DFT results

underdense amorphous InGaZnO4 of density 5.53 g/cm³, O atom (bonded to 1 In and 2 Ga; 3.45 Å from the defect) at interstitial H (charge -1; as a hydroxyl; nearest metals Zn at 2.4 Å, Zn at 2.5 Å, Zn at 2.6 Å, In at 3.3 Å and Ga at 3.4 Å) | HSE06 on r²SCAN geometries (remark: such values missed their lab check; a learned potential made the glass; it may ionize in a larger cell; metals trap two of the electrons, and in HSE06 such forms are almost never as stable as charge +1; includes a lasting rearrangement of the glass; the sign means little, as η is near 1) | ¹⁷O quadrupolar coupling constant C_Q: 4.64 MHz